Simulation summary

When B2LiMg2N4Na (space group C222) is calculated with DFT-r2SCAN, the ρ is 1.913 g/cc, the ⟨dNN⟩ is 1.661 angstrom, the cell parameter a is 5.538 angstrom, the unit-cell parameter b is 8.838 angstrom, the c-axis length is 5.539 angstrom and the average distance d_avg from Li to the 4 nearest atoms is 2.042 angstrom.